{"formula": "(11-20) NbTiHf2N4 surface", "sg": "R3m, rhombohedral", "case": "thickness t = 6.2 Å", "xc": "r2SCAN+D3(BJ)", "density of states within about 0.2 eV of the Fermi energy [states/eV per atom]": 0.396}
{"formula": "InTi", "sg": "Pmma, orthorhombic", "xc": "mTASK", "density of states within about 0.2 eV of the Fermi energy [states/eV per atom]": 0.801}
{"formula": "Pt2B", "case": "slab cut parallel to the (10-11) plane, with a thickness of about 10 Å", "xc": "DFT (PBEsol)", "density of states within about 0.2 eV of the Fermi energy [states/eV per atom]": 0.347}
{"formula": "(11-20) Nb3TiC3 surface", "sg": "R3m, rhombohedral", "case": "thickness t = 4.6 Å", "xc": "HSE06 hybrid DFT", "remark": "doubtful: the k-mesh, or the interpolation on it, may be too coarse", "density of states within about 0.2 eV of the Fermi energy [states/eV per atom]": 0.411}
{"formula": "Nb", "case": "slab cut parallel to the (111) plane, ≈11 Å thick, Nb → Ti substitution at the outermost Nb sites", "xc": "rev-vdW-DF2", "density of states within about 0.2 eV of the Fermi energy [states/eV per atom]": 1.362}
{"formula": "Bi2Y3S", "sg": "P-3m1, trigonal", "xc": "DFT (PBEsol)", "density of states within about 0.2 eV of the Fermi energy [states/eV per atom]": 0.331, "G_Hill [GPa]": 38.99, "modulus of elasticity (Hill average) [GPa]": 98.54, "elastic constant C11 [GPa]": 113.5, "elastic constant C12 [GPa]": 36.30, "elastic constant C13 [GPa]": 55.29}
{"formula": "(100) GaPd7As2 surface", "sg": "I4/mmm, tetragonal", "case": "thickness t = 3.9 Å", "xc": "r2SCAN+SOC", "density of states within about 0.2 eV of the Fermi energy [states/eV per atom]": 0.532}
{"formula": "Ta8Zn", "sg": "I4/mmm", "case": "(100) surface, 9.6 Å film", "xc": "vdW-DF2", "density of states within about 0.2 eV of the Fermi energy [states/eV per atom]": 0.878}
{"formula": "Mg2Pd", "sg": "I4/mcm", "case": "(101) surface, 6.3 Å film", "xc": "DFT (PBEsol)", "remark": "doubtful", "density of states within about 0.2 eV of the Fermi energy [states/eV per atom]": 0.434}
{"formula": "InGa2Sn", "sg": "P4/nmm", "xc": "r2SCAN meta-GGA", "remark": "doubtful", "density of states within about 0.2 eV of the Fermi energy [states/eV per atom]": 0.514}
{"formula": "(110) Al2CuNi2Pt surface", "sg": "P4mm, tetragonal", "case": "thickness t = 6.2 Å", "xc": "DFT (PBEsol)", "remark": "doubtful", "density of states within about 0.2 eV of the Fermi energy [states/eV per atom]": 0.639}
{"formula": "Cr2Rh3", "sg": "I4/mmm", "case": "(001) surface, 9.1 Å film", "xc": "r2SCAN meta-GGA", "density of states within about 0.2 eV of the Fermi energy [states/eV per atom]": 1.139}
{"formula": "(001) In2IrLa surface", "sg": "Cmcm, orthorhombic", "case": "thickness t = 4.1 Å", "xc": "HSE06 hybrid DFT", "density of states within about 0.2 eV of the Fermi energy [states/eV per atom]": 1.055}
{"formula": "(110) Ru2Mo surface", "sg": "C2/m, monoclinic", "case": "thickness t = 5.2 Å", "xc": "r2SCAN meta-GGA", "density of states within about 0.2 eV of the Fermi energy [states/eV per atom]": 1.108}
{"formula": "CrMnRuAs", "sg": "F-43m", "xc": "BEEF-vdW", "density of states within about 0.2 eV of the Fermi energy [states/eV per atom]": 1.648, "average electron speed at the Fermi level [10⁵ m/s]": 1.792, "spin polarization P close to the Fermi level [%]": -5.12, "maximum local spin moment [Bohr magnetons]": 3.242}
{"formula": "(11-20) Mo2TaC surface", "sg": "P63/mmc, hexagonal", "case": "thickness t = 7.5 Å", "xc": "HSE06 hybrid DFT", "density of states within about 0.2 eV of the Fermi energy [states/eV per atom]": 0.551}
{"formula": "Ti5Ni6Al", "sg": "Immm", "case": "(001) surface, 6.0 Å film", "xc": "r2SCAN meta-GGA", "density of states within about 0.2 eV of the Fermi energy [states/eV per atom]": 0.775}
{"formula": "(010) WTiB2 surface", "sg": "Pmc21, orthorhombic", "case": "thickness t = 9.0 Å", "xc": "BLYP", "density of states within about 0.2 eV of the Fermi energy [states/eV per atom]": 0.523}
{"formula": "Ni2Zr2Sb", "case": "slab cut parallel to the (100) plane, film thickness ~10 Å, plane indexed on the ordered lattice, Au replacing the outermost Ni atoms", "xc": "r2SCAN meta-GGA", "density of states within about 0.2 eV of the Fermi energy [states/eV per atom]": 0.569}
{"formula": "GeBiTe3", "sg": "P21/m, monoclinic", "case": "freestanding sheet, number of layers: 1", "xc": "r2SCAN meta-GGA", "remark": "doubtful", "density of states within about 0.2 eV of the Fermi energy [states/eV per atom]": 0.419}
{"formula": "(100) Ga2ZnTi5 surface", "sg": "I4/mmm, tetragonal", "case": "thickness t = 9.9 Å", "xc": "HISS", "density of states within about 0.2 eV of the Fermi energy [states/eV per atom]": 0.562}
{"formula": "(001) RuTa11 surface", "sg": "Immm, orthorhombic", "case": "thickness t = 20.6 Å", "xc": "HSE06 hybrid DFT", "density of states within about 0.2 eV of the Fermi energy [states/eV per atom]": 0.810}
{"formula": "Zn2Au2Pd", "sg": "R-3m, rhombohedral", "xc": "MS0", "density of states within about 0.2 eV of the Fermi energy [states/eV per atom]": 0.207}
{"formula": "Ru2AuAl3", "case": "(110) film, about 11 Å thick (on the ordered crystal's own axes), with Ga for the outermost Al", "xc": "HSE06 hybrid DFT", "density of states within about 0.2 eV of the Fermi energy [states/eV per atom]": 0.193}
{"formula": "AsP", "sg": "C2/m, monoclinic", "xc": "DFT (PBEsol)", "density of states within about 0.2 eV of the Fermi energy [states/eV per atom]": 0.187, "average electron speed at the Fermi level [10⁵ m/s]": 6.289}
{"formula": "(100) Sc3CAs surface", "sg": "Cmcm, orthorhombic", "case": "thickness t = 3.5 Å", "xc": "SOGGA", "density of states within about 0.2 eV of the Fermi energy [states/eV per atom]": 1.197}
{"formula": "(10-10) AuNiPd2 surface", "sg": "R-3m, rhombohedral", "case": "thickness t = 4.8 Å", "xc": "HSE06 hybrid DFT", "density of states within about 0.2 eV of the Fermi energy [states/eV per atom]": 0.243, "spin polarization P close to the Fermi level [%]": -7.94, "maximum local spin moment [Bohr magnetons]": 1.447}
{"formula": "(001) Ni4MgAs2 surface", "sg": "P42/mnm, tetragonal", "case": "thickness t = 3.7 Å", "xc": "r2SCAN+rVV10", "density of states within about 0.2 eV of the Fermi energy [states/eV per atom]": 0.946}
{"formula": "(110) Sn3CdTe4 surface", "sg": "P4/mmm, tetragonal", "case": "thickness t = 12.4 Å", "xc": "r2SCAN meta-GGA", "remark": "doubtful: the k-mesh, or the interpolation on it, may be too coarse", "density of states within about 0.2 eV of the Fermi energy [states/eV per atom]": 0.114}
{"formula": "ordered YPt2In0.5Ga0.5", "sg": "P-3m1, trigonal", "xc": "optB86b-vdW", "density of states within about 0.2 eV of the Fermi energy [states/eV per atom]": 0.507}
{"formula": "Zr3Au", "sg": "P4/mmm", "case": "(110) surface, 4.5 Å film", "xc": "r2SCAN meta-GGA", "density of states within about 0.2 eV of the Fermi energy [states/eV per atom]": 1.220}
{"formula": "CrAg2O2", "case": "slab cut parallel to the (10-10) plane, ≈10 Å thick, Ag → Na substitution at the outermost Ag sites", "xc": "DFT (PBEsol)", "density of states within about 0.2 eV of the Fermi energy [states/eV per atom]": 0.347, "spin polarization P close to the Fermi level [%]": 71.25, "maximum local spin moment [Bohr magnetons]": 2.386}